{"formula": "VP4 on c-BN(001)", "xc": "r2SCAN meta-GGA", "interfacial energy σ [J/m^2]": 4.21}
{"formula": "Si(100) with a PtSi overlayer, with C segregated at the interface", "xc": "r2SCAN meta-GGA", "interfacial energy σ [J/m^2]": 0.93}
{"formula": "6H-SiC(0001) with a LaSe overlayer", "xc": "r2SCAN meta-GGA", "interfacial energy σ [J/m^2]": 1.96}
{"formula": "InGaP₂(110) with a Sn overlayer", "xc": "r2SCAN meta-GGA", "interfacial energy σ [J/m^2]": 0.51}
{"formula": "PtGa2 on Si(001)", "xc": "r2SCAN meta-GGA", "interfacial energy σ [J/m^2]": 0.76}
{"formula": "Rh2P on AlAs(001)", "xc": "r2SCAN meta-GGA", "interfacial energy σ [J/m^2]": 0.97}
{"formula": "6H-SiC(0001) with a Pt₃Te₄ overlayer", "xc": "r2SCAN meta-GGA", "interfacial energy σ [J/m^2]": 0.78}
{"formula": "AlGaN₂(0001) with a TaV₂ overlayer", "xc": "r2SCAN meta-GGA", "interfacial energy σ [J/m^2]": -0.24}
{"formula": "AlN(0001̄) with a Ta₂Si overlayer", "xc": "r2SCAN meta-GGA", "interfacial energy σ [J/m^2]": 2.42}
{"formula": "AlN(0001̄) with a Ta₃Au overlayer", "xc": "r2SCAN meta-GGA", "interfacial energy σ [J/m^2]": 2.17}
{"formula": "Ga₂AsSb(001) with a Ni₃Ge overlayer", "xc": "r2SCAN meta-GGA", "interfacial energy σ [J/m^2]": 0.85}
{"formula": "diamond(111) with an YIn overlayer", "xc": "r2SCAN meta-GGA", "interfacial energy σ [J/m^2]": 3.10}
{"formula": "SiGe(110) with a Pd₂As overlayer", "xc": "r2SCAN meta-GGA", "interfacial energy σ [J/m^2]": -0.05}
{"formula": "6H-SiC(0001̄) with an α-FeSi₂ overlayer", "xc": "r2SCAN meta-GGA", "interfacial energy σ [J/m^2]": 1.44}
{"formula": "ZnTe(110) with an Ir overlayer", "xc": "r2SCAN meta-GGA", "interfacial energy σ [J/m^2]": 1.45}
{"formula": "CdTe(110) with a WB₂ overlayer", "xc": "r2SCAN meta-GGA", "interfacial energy σ [J/m^2]": 1.92}